1. SiC (P63mc), cleavage along the (10-14) plane, 4H structure, cleavage across a 0.16 Å interplanar gap, exposing silicon on one face and carbon on the other: r2SCAN+rVV10 on r2SCAN geometries (remark: not checked against measurements) ideal cleavage strength (rigid separation, estimated at the opening where the r2SCAN stress peaks) 75.4 GPa